Task: estimate the DFT (r2SCAN) result for W2CoPtNi2 (space group P4mm).
Answer: calculated band gap 0.00 eV

Task: estimate the PBEsol+DMFT result for Y5Mo2O12 (space group C2/m) (+3% uniaxial strain along [100], other dimensions held).
Answer: largest lasting moment of a d shell in the paramagnet 0.345 μB and largest instantaneous moment of a d shell 1.573 μB

Q: What does vdW-DF give for Cd2AuZn3 (space group R-3m)?
A: The density of states within about 0.2 eV of the Fermi level is 0.251 states/eV per atom.

Task: estimate the DFT (r2SCAN) result for Pt10CdIn (space group Cmmm) (+1.6% biaxial strain in the (001) plane, other dimensions held).
Answer: mean distance to the nearest neighbour 2.811 Å, shortest distance from In to its first shell of neighbours 2.832 Å and longest distance from In to its first shell of neighbours 2.875 Å